DFT results

Compound  Space group  Functional  Density of states at the Fermi energy [per eV per atom]
antiperovskite La3InN  Pm-3m  r²SCAN+rVV10  0.44
NbGe  Cmcm  r2SCAN  0.41
Ag4Co2F9  C2/c  r²SCAN+U  0.41
Mg3In4Al  I4/mmm  r2SCAN  0.39
CaCo3Ga2  P6/mmm  r2SCAN  0.46
Sr2PdSi3  Fmmm  r2SCAN  0.35
Pu3Ga  Pm-3m  r2SCAN  0.62
La8CoAu2  C2/m  r2SCAN  0.92
Ti2Rh3Pd3  Pmmm  r2SCAN  0.90
LiYbPd2Sn4  Amm2  r2SCAN  0.43
CaTiNi2  P4/mmm  r2SCAN  0.69
Sr2Pd6GaSn  C2/m  r2SCAN  0.33